| formula | space group | functional | remark | heat of formation [eV/atom] |
|---|---|---|---|---|
| In$_2$AlZn$_3$Y$_3$La$_3$ | Imm2 | PBEsol | - | -0.39 |
| ordered Mg$_{0.25}$Zn$_{0.75}$Se$_{0.25}$Te$_{0.75}$ | R3m | r²SCAN | - | -0.78 |
| BaCa3Pd | I4mm | r²SCAN+D3(BJ)-ATM | - | -0.29 |
| ordered In$_{0.75}$Ga$_{0.25}$TeI | P1 | r²SCAN+D3(BJ) | - | -0.63 |
| TiVB4 | Immm | LDA | doubtful: it includes the strain energy of another functional's geometry | -0.96 |
| ordered In$_{0.6}$Ga$_{0.4}$N | R3m | SG4 | doubtful: it includes the strain energy of another functional's geometry | -0.10 |
| Cd$_3$SeTe$_2$ | Imm2 | MS-B86bl | - | -0.49 |
| HfZrCu | P4/nmm | LDA | doubtful: it includes the strain energy of another functional's geometry | -0.13 |
| Co$_2$SrGeP | I4mm | MACE-MPA-0 (machine-learned potential) | - | -0.64 |
| SrOF | C2/m | PBEsol | - | -2.97 |
| Y3Zn2 | Cmmm | r²SCAN | - | -0.26 |
| La3CuAl3Si2 | P-62m | LDA | - | -0.56 |
| Hg$_3$NI$_3$ | Pm | r²SCAN | - | 0.00 |
| Zn$_3$Sb$_6$Se$_2$S | Cm | r²SCAN+D3(BJ) | - | -0.31 |
| FePd$_3$Mn$_4$ | P4/mmm | HSE06 | - | -0.43 |
| Zn$_3$GeAl | P6$_3$mc | PET-OMat-S (machine-learned potential) | - | 0.09 |
| Ba3La4O9 | R3 | LDA | doubtful: it includes the strain energy of another functional's geometry | -3.30 |
| NbTa$_2$HfC$_4$ | P4/mmm | r²SCAN+rVV10 | doubtful: it includes the strain energy of another functional's geometry | -0.83 |
| Zn$_4$PdSr | P-6m2 | r²SCAN | - | -0.37 |
| Cs2AgRhCl6 | Fm-3m | r²SCAN | - | -1.43 |
| Ag$_2$CS$_3$ | P2$_1$/m | vdW-DF2 | - | -0.04 |
| Al2Ga2SnAs2Se | C2 | r²SCAN+D3(BJ) | doubtful: it includes the strain energy of another functional's geometry | -0.38 |
| ordered PbSe$_{0.25}$Te$_{0.75}$ | Cmmm | mBEEF | - | -0.44 |
| Co$_5$WTi$_4$ | P4/mmm | HSE06 | doubtful: it includes the strain energy of another functional's geometry | -0.31 |
| AgAu$_4$Ti | C2/m | PBEsol | - | -0.23 |
| ordered W$_{0.375}$Mo$_{0.625}$ | Fmmm | BEEF-vdW | - | 0.00 |
| Ga$_7$PAs$_5$Sb | R3m | r²SCAN-L | doubtful: it includes the strain energy of another functional's geometry | -0.38 |
| CsMgAgTe2 | I-4m2 | HSE06 | doubtful: it includes the strain energy of another functional's geometry | -0.94 |
| CuZr$_2$Ge | P4/mmm | rSCAN | doubtful: it includes the strain energy of another functional's geometry | -0.43 |
| Mg$_4$Sb$_2$O | I4/mmm | r²SCAN | - | -1.11 |
| BaPt4Ga | F-43m | PET-OMat-S (machine-learned potential) | - | -0.46 |
| K2NaLiTeSe | I212121 | optB88-vdW | - | -1.17 |